crystal & space group & system & functional & remark & substitution energy E_sub [eV] \\
\hline
Mg2Zn3Se2Te3 & Cm, No. 8 & Al-for-Zn substitution (AlZn) (site 1 of 3), substitution level 1/9 & r2SCAN & - & 1.39 \\
tungsten arsenide WAs2 & C2/m, No. 12 & Cl-for-As substitution (ClAs) (8-fold site), substitution level 1/24 & HSE06 & doubtful: it includes the strain energy of another functional's geometry & 1.76 \\
indium iron fluoride InFeF3 & Pm-3m, No. 221 & Pb-for-In substitution (PbIn), substitution level 1/8 & LDA & doubtful: it includes the strain energy of another functional's geometry & 0.70 \\
hafnium titanium nitride Hf3TiN4 & C2/m, No. 12 & B-for-N substitution (BN) (site 1 of 5), substitution level 1/24 & HSE06 & doubtful: it includes the strain energy of another functional's geometry & 1.87 \\
rock-salt ScSe & Fm-3m & Li substituting for Sc, 1 in 16 & HSE06 & - & -0.64 \\
SnSi3Ge4 & Fmm2 & In substituting for Sn, 1 in 4 & MS1 & doubtful: it includes the strain energy of another functional's geometry & 0.66 \\
Ag4HgGe2S7 & Cc, No. 9 & Pt-for-Ag substitution (PtAg) (site 4 of 4), substitution level 1/8 & PBEsol & doubtful & 1.14 \\
V3Al & Pm-3n & Ti substituting for Al, 1 in 8 & HSE06 & doubtful: it includes the strain energy of another functional's geometry & 0.84 \\
Ga4NP3 & R3m, No. 160 & Se-for-P substitution (SeP) (site 2 of 3), substitution level 1/12 & vdW-DF-C09 & doubtful: it includes the strain energy of another functional's geometry & -0.16 \\
SrBi2Al2O7 & R32 & Sn substituting for Bi, 1 in 8 & HSE06 & - & 0.32 \\
intermetallic Mg5Ag6Al & C2/m, No. 12 & Ga-for-Mg substitution (GaMg) (site 3 of 3), substitution level 1/10 & r2SCAN & - & 0.47 \\
Pt5Se8Te2 & P-1, No. 2 & Sb-for-Se substitution (SbSe) (site 1 of 4), substitution level 1/16 & rev-vdW-DF2 & doubtful: it includes the strain energy of another functional's geometry & 0.20 \\
Si2Se & - & S substituting for Se in a sheet, 1 in 16 & SevenNet-0+D3(BJ) (machine-learned potential) & - & -0.36 \\
AgHg2BS4 & Pmn2_1, No. 31 & Tl-for-Hg substitution (TlHg), substitution level 1/8 & LDA & doubtful: it includes the strain energy of another functional's geometry & 0.74 \\
calcium scandium selenide CaSc4Se5 & C2/m, No. 12 & Hf-for-Sc substitution (HfSc) (site 1 of 2), substitution level 1/12 & BEEF-vdW & doubtful: it includes the strain energy of another functional's geometry & 1.73 \\
α-HgS & - & Ge-for-S substitution (GeS), substitution level 1/12 & LDA & - & 1.65 \\
Sb4AsTe7 & P-3m1, No. 164 & P-for-As substitution (PAs), substitution level 1/4 & r2SCAN+D3(BJ) & - & 0.53 \\
molybdenum ruthenium cobalt silicide MoRuCoSi3 & R3m, No. 160 & vanadium-for-Mo substitution (4-fold site), substitution level 1/6 & r2SCAN & - & -0.64 \\
rock salt PbS & - & N-for-S substitution (NS), substitution level 1/16 & r2SCAN & doubtful & 3.73 \\
GeBi2Te4 & R-3m & Be substituting for Ge, 1 in 4 & r2SCAN+rVV10 & - & 0.12 \\
intermetallic Ti2AgAl3 & R-3m, No. 166 & Hg-for-Al substitution (HgAl), substitution level 1/12 & r2SCAN & - & 1.07 \\
zirconium nitride Zr4N3 & P-1, No. 2 & Mo-for-Zr substitution (MoZr) (5-fold site), substitution level 1/16 & HSE06 & doubtful: it includes the strain energy of another functional's geometry & 3.21 \\
luzonite (Cu3AsS4) & - & Co-for-Cu substitution (CoCu) (site 1 of 2), substitution level 1/15 & PBEsol & - & 0.17 \\
Zr4FeCo & I422 & Mo substituting for Zr, 1 in 16 & HSE06 & - & 1.14 \\
yttrium palladium zinc germanide YPdZnGe2 & I-4m2, No. 119 & Cu-for-Pd substitution (CuPd), substitution level 1/5 & r2SCAN & - & 1.04 \\
scandium rhodium telluride ScRhTe & F-43m, No. 216 & Co-for-Rh substitution (CoRh), substitution level 1/8 & MACE-MPA-0 (machine-learned potential) & - & 0.94 \\
intermetallic Pd2Ag7 & P-31m, No. 162 & In-for-Ag substitution (InAg) (next to 10 Ag and 2 Pd), substitution level 1/21 & r2SCAN & - & -0.24 \\
orthorhombic Cu2GeSe3 & Imm2 & Si substituting for Se (next to 2 Cu and 2 Ge), 1 in 15 & HSE06 & - & 1.85 \\
A15 Nb3Sn & - & Mo-for-Nb substitution (MoNb), substitution level 1/24 & OFR2 & doubtful: it includes the strain energy of another functional's geometry & 0.11 \\
aluminum arsenide AlAs & P4_2/mnm, No. 136 & Ge-for-As substitution (GeAs), substitution level 1/16 & PBEsol & - & 1.81 \\
TiIrGe & P-6m2 & Sb substituting for Ge, 1 in 12 & r2SCAN & doubtful & 0.89 \\
intermetallic Hf3TiAl8 & R3m, No. 160 & Zr-for-Ti substitution (ZrTi), substitution level 1/4 & r2SCAN & - & -0.65 \\